Compound & Symmetry & Case & Functional & Remark & Result \\
\hline
ScZrCu$_4$Ga$_2$ & P$\bar{6}$m2 & (11$\bar{2}$0) surface plane, 4.2 Å thin film & r²SCAN & - & mean nearest-neighbour distance 2.597 Å; film thickness (nucleus to nucleus) 2.689 Å; shortest nearest-neighbor distance 2.580 Å \\
TiV$_2$N & P4/nmm & - & GGA-PBEsol & - & E$_{form}$ -1.0 eV/atom \\
CuInSn$_2$ & P4/mmm & (110) surface plane, 4.5 Å thin film & r²SCAN & doubtful & N(E) within ~0.2 eV of E$_F$ 0.530 states/eV per atom \\
Ba$_2$MgAg$_3$Zn$_4$ & C222 & Ga-on-Zn substitution (site 1 of 3), 1/12 substitution & r²SCAN & - & substitution energy E$_{sub}$ -0.2 eV \\
Ag2TcBr6 & - & Mg substituting for Ag in a sheet, 1 in 8 & PET-OMAD-S (machine-learned potential) & - & substitution energy E$_{sub}$ -3.4 eV \\
Hg$_2$Zn$_5$S$_4$Se$_3$ & Cm & neutral Hg on the S site (site 1 of 4), 42-site supercell, all Δμ = 0 relative to the elemental phases & MACE-MPA-0+D3(BJ) (machine-learned potential) & - & formation energy 3.4 eV \\
Sc3RhGaAl2SnGe & Pm & - & GGA-PBEsol & - & bulk elastic modulus 103 GPa \\
SrThCl6 & R-3 & (10-10) surface, 9.8 Å film & GGA-PBEsol & - & surface formation energy 0.3 J/m² \\